Computed values

1. cubic PtAu3Al8 (Pm-3m): hybrid DFT (HSE06) volume 18.0 Å³ per atom
2. monoclinic RbTlCuAuI4 (C2), [100] axis strained uniaxially by -0.5%: r²SCAN+D3(BJ) volume 37.6 Å³ per atom
3. orthorhombic MgZn4S3Te2 (Imm2), [100] axis strained uniaxially by +2%: PET-OMat-S (machine-learned potential) volume 24.6 Å³ per atom
4. cubic Ag3VTe4 (P-43m): HISS volume 34.5 Å³ per atom